First-principles data

Calculations on gaseous H2S (name: hydrogen sulfide) with ωB97M-V//ωB97X-D3(BJ) yield a vertical IP of 10.41 eV.
Calculations on the gas-phase reaction TeHEt → Te + C2H6 with r²SCAN-D4//PBE0-D3(BJ) (remark: not checked against measurements; spin-orbit coupling is treated only roughly) yield an enthalpy of reaction at 298 K of 69.2 kJ/mol.
With LAK on r²SCAN geometries, we obtain for an In atom (neighbours O at 2.08, 2.10, 2.14, 2.22, 2.37 and 2.48 Å; nearest metal Zn at 3.13 Å; 4.07 Å from the defect) at an O vacancy (charge +1; the missing O was bonded to 2 In, 1 Ga and 1 Zn; nearest metals Ga at 1.6 Å, Zn at 2.0 Å, In at 2.1 Å, In at 2.5 Å and Zn at 3.3 Å) in a-InGaZnO4 cooled at a rate of 3 × 10¹² K/s (remark: not checked against measurements; a learned potential made the glass; the isotropic part lacks core polarization; this form is never the stable one in HSE06) a ¹¹⁵In isotropic hyperfine coupling constant of -45.9 MHz, a ¹¹⁵In A-tensor principal value (smallest by absolute value) of -45.3 MHz, a middle eigenvalue of the In-115 hyperfine matrix (ordered by magnitude) of -45.6 MHz and a strongest principal hyperfine coupling to the indium-115 nucleus of -46.7 MHz.
Calculations on the four-layer ABAB-stacked (hexagonal) inclusion on (111) in AlP (F-43m, no. 216) (both faces together) with DFT (r2SCAN) (remark: not checked against measurements) yield a planar fault energy of 48.2 mJ/m² and an unrelaxed fault energy of 49.7 mJ/m².
Calculations on a surface O atom (bonded to Si, and to Ru of the adsorbate; 0.2 Å below the adsorbate-free surface's top heavy atom) beside the adsorbed product of the step O-Ru(C5H5)* + H2 → O-RuH* + CpH (earlier: RuCp2 binds at O-H and loses Cp as CpH) on (101) surface of α-cristobalite SiO2 with a single-silanol density of 4.9 nm⁻² (coverage 0.61 per nm²) with r²SCAN+rVV10 (remark: the product may have lower forms) yield an O-Si bond distance of 1.60 angstrom and an interatomic distance of the O-Ru bond (substrate to adsorbate) of 2.04 angstrom.
Calculations on N,N'-dimethylacetamidinate (Me-amd) dissociation Al(Me-amd)(C2H5)2* → Al(C2H5)2* + Me-amd* on Al/Co-terminated CoAl(110) (Me-amd: N,N'-dimethylacetamidinate) with harmonic transition-state theory on optB88-vdW//rev-vdW-DF2 (remark: the same calculation in rev-vdW-DF2 missed its lab check on barriers) yield a log10 of the forward rate coefficient in s⁻¹ at 200 °C of 12.1, a log10 of the forward rate coefficient in s⁻¹ at 300 °C of 12.3, a log10 of the forward rate coefficient in s⁻¹ at 400 °C of 12.5, a log10 of the backward rate constant in site⁻¹ s⁻¹ at 300 °C and unit coverages of 11.4 and a log10 γ at 300 °C, γ = reaction probability per gas-surface collision of 0.0.
With HSE06 ΔSCF, we obtain for an In atom (bonded to 4 O at 2.06 to 2.12 Å; 2.5 Å from the defect's centre; 0.4 Å into the amorphous Al2O3 from the interface) at an O vacancy (charge +2; 2.0 Å into the amorphous Al2O3 from the interface) in a stack of amorphous Al2O3 on an amorphous InGaZnO4 substrate (remark: atoms' shifts narrowly missed their lab check; one small model of the interface; includes a wider rearrangement of the stack; not converged with the cell's size) an In 3d chemical shift relative to the same atom in the absence of the defect of 0.59 eV.
With RPBE//rev-vdW-DF2, we obtain for the reaction Al(C2H5)2(acac)* → Al(C2H5)(acac)* + C2H5* on Al/Ni-terminated NiAl(110) (acac: acetylacetonate) (remark: the reactant is unbound in this method, so this means little) a forward barrier E_a,fwd, referenced to the adsorbed reactant of 1.03 eV.
With HSE06 on r²SCAN geometries, we obtain for the 16 Ga atoms in In-Ga-Zn oxide (amorphous, 4:2:3 metal atomic ratio) (defect-free, quenched sample 3) (remark: such values missed their lab check; a learned potential made the glass) an avg. ⁷¹Ga QCC magnitude (C_Q, all sites) of 15.9 MHz, a mean absolute value of C_Q (eQV_zz/h) for ⁷¹Ga in the 12 GaO4 units of 15.6 MHz and a mean absolute value of C_Q (eQV_zz/h) for ⁷¹Ga in the 4 GaO5 units of 16.7 MHz.
With LAK + Boltzmann transport with a constant mean free path, we obtain for TiBe12 (I4/mmm) (r2SCAN structure) (remark: the same calculation in r2SCAN missed its lab check; so anisotropic that a polycrystal's value can lie far from the mean) a Hall carrier concentration n_H at 295 K (from the magnitude of the mean R_H) of 2.12 ×10²² cm⁻³ and a μ_H(295 K) per nm of mean free path of 2.41 cm² V⁻¹ s⁻¹.
Calculations on SiF3I* dissociation to SiF3* and I* on Mo/Si-terminated t-MoSi2(110) with RPBE//rev-vdW-DF2 (remark: not checked against measurements) yield an energy change of the surface reaction, each species adsorbed on its own of -1.33 eV.
With scalar-relativistic r²SCAN, we obtain for the isolated neutral Br–Zr diatomic system (lowest electronic state found) a highest occupied orbital eigenvalue ε_H at 1.3 Å of -3.16 eV, a highest occupied orbital eigenvalue ε_H at 1.4 Å of -3.36 eV, a highest occupied orbital eigenvalue ε_H at 1.5 Å of -3.48 eV, a highest occupied orbital eigenvalue ε_H at 1.6 Å of -3.34 eV, a highest occupied orbital eigenvalue ε_H at 1.8 Å of -3.35 eV and a highest occupied orbital eigenvalue ε_H at 2 Å of -3.52 eV.
Calculations on the aqueous cleavage of the Si-O bond of Si(OH)F2-OSiH3 (a cluster model of SiO2) by water (helped by NH4⁺) (3 further explicit waters, etchant at 1 mol/L, associative path) with r²SCAN-D4/SMD//B3LYP-D4 (remark: this method missed its lab check; in ωB97M-V/SMD it lies below a neighboring minimum, so is no barrier from that side) yield a ΔG of TS2 vs. separated reactants (H transfer, 25 °C) of 22.4 kJ/mol, a G_rel of the 3rd TS (H transfer, T = 25 °C, zero at separated reactants) of 35.9 kJ/mol and a ΔG‡ of TS4 (Si–O bond scission) measured from the separated reactants at 25 °C of 44.4 kJ/mol.
With r²SCAN ΔSCF on r²SCAN+rVV10 geometries, we obtain for an O atom (bonded to H and C, and to Mo of the surface) of intact adsorbed HCOOH on Mo(110) (clean surface) (coverage 0.89 per nm²) (remark: not checked against measurements) an O 1s CLS with the bare substrate's work function added, vs. gaseous HCOOH (O site bonded to H and C) of -2.94 eV, an initial-state part of the O 1s shift (relative to O bonded to H and C in gaseous HCOOH, after adding the adsorbate-free surface's work function) of 0.59 eV and a final-state (screening) part of the O 1s shift (relative to O bonded to H and C in gaseous HCOOH, after adding the adsorbate-free surface's work function) of -3.53 eV.
Calculations on the gas-phase reaction ScCp2Cl → ScCpCl + Cp with rev-vdW-DF2//PBE0-D3(BJ) (remark: not checked against measurements) yield an enthalpy of reaction at 298 K of 402.9 kJ/mol.
With HSE06 ΔSCF on r²SCAN geometries, we obtain for a Zn atom (neighbours O at 1.91, 1.92, 1.95 and 2.12 Å; nearest metal Zn at 2.75 Å) in amorphous Ga-Zn mixed oxide with a molar Ga-to-Zn ratio of 1:2 (defect-free, quenched sample 2) (remark: not checked against measurements; a learned potential made the glass) a Zn 2p XPS binding energy shift vs. the mean over Zn atoms in the defect-free film of -0.03 eV.
With RPBE, we obtain for Co_5 cluster on uncovered β-Mo2N(001) (lowest form found, unreacted with the surface) (remark: the same calculation in r2SCAN+rVV10 missed its lab check; rests on an intact structure that is metastable against reacting with the surface) a binding energy per atom relative to isolated adatoms (positive = bound) of 0.30 eV, a detachment energy of one atom to an isolated adatom of 0.31 eV, an energy per atom above the bulk-metal reference of 0.87 eV, a binding energy per atom relative to free atoms (positive = bound) of 3.48 eV and a ΔE of fission into supported clusters of size 3 and 2 of 0.92 eV.
Calculations on Hf in place of one Co atom 0.9 Å below the Co/Si-terminated CoSi(100) surface with rev-vdW-DF2 (remark: this method missed its lab check on pure metals) yield a segregation energy relative to the equivalent site 4.3 Å below the surface (negative if this site is favored) of -2.63 eV.
With transition-state theory on optB88-vdW//r²SCAN+rVV10, we obtain for tricarbonyl(trimethylenemethane)ruthenium adsorbed on a full inhibitor layer of 1,3-dimethylimidazol-2-ylidene (bound by IMe → C5H7N2* + ½ H2; 3.8 per nm²) on bare Ru(0001) (1.57 nm² cell) (remark: not checked against measurements; with estimated vibrations) a 150 °C rate constant for desorption as the intact molecule, as log10(k/s⁻¹) of 11.2 and a 250 °C rate constant for desorption as the intact molecule, as log10(k/s⁻¹) of 12.5.
With r²SCAN+rVV10, we obtain for a free-standing (112) film of 6 cation layers cut from anatase (I41/amd) TiO2 (with 4 H2O taken up on each face per 29 Å² cell) (remark: not checked against measurements) an average Bader charge per cation in cation layer 1 from each surface, both sides averaged of 2.35 e, an average Bader charge per cation in cation layer 2 from each surface, both sides averaged of 2.36 e and an average Bader charge per cation in cation layer 3 from each surface, both sides averaged of 2.36 e.
Calculations on the polar Pca2₁ phase of HfO2 with 6.25 cat.% Al and compensating vacancies on 1.56% of O sites ((111) film at -2% biaxial strain, one quasi-random Hf30Al2O63 cell, uniform polarization reversal with the polar and spacer layers swapping roles) with r²SCAN+rVV10 (remark: this method missed its lab check; the polar phase is strongly distorted; the saddle didn't fully converge; real films switch at far lower fields) yield an intrinsic coercive field from max. dE/dP along the path, forward switching of 5.7 MV/cm and a backward-switching intrinsic E_c, from the steepest gradient of the energy–polarization path of 4.5 MV/cm.
Calculations on aqueous Ge-O scission with F⁻ as the etching species (GeCl(OH)2-OGeH3 cluster for GeO2) (3 further explicit waters, etchant at 1 mol/L, associative path) with PBE0-D3(BJ)/SMD//B3LYP-D4 (remark: this method missed its lab check) yield a G(INT3, adduct) − G(separated reactants) at 25 °C of 28.8 kJ/mol, a ΔG‡ of TS4 (Ge–O bond scission) measured from the separated reactants at 25 °C of 38.4 kJ/mol and a Gibbs energy ΔG of the post-reactive complex relative to the reactants at infinite separation (25 °C) of -2.7 kJ/mol.
With DFT (r2SCAN), we obtain for cubic zinc-blende GaN with 4.17% of the cations substituted by Lu (stress-free, one quasi-random Ga46Lu2N48 cell) (remark: not checked against measurements) a relative energy (wurtzite phase = 0) of 19.1 meV per formula unit.
Calculations on the aqueous cleavage of the Si-N bond of Si(NH2)3-NH2 (a cluster model of silicon nitride) by acetic acid (3 further explicit waters, etchant at 1 mol/L, associative path) with r²SCAN-D4/SMD//B3LYP-D4 (remark: this method missed its lab check) yield a Gibbs free energy of the reactant complex relative to the separated reactants at 25 °C of -3.9 kJ/mol, a ΔG‡(TS1) vs. separated reactants (Si–O formation, 25 °C) of 13.5 kJ/mol, a ΔG_IM relative to the sum of the isolated reactants (adduct intermediate, T = 25 °C) of -19.1 kJ/mol, a G(TS2) − G(separated reactants) for the Si–N bond-breaking step at 25 °C of 3.2 kJ/mol and a Gibbs energy ΔG of the post-reactive complex relative to the reactants at infinite separation (25 °C) of -69.6 kJ/mol.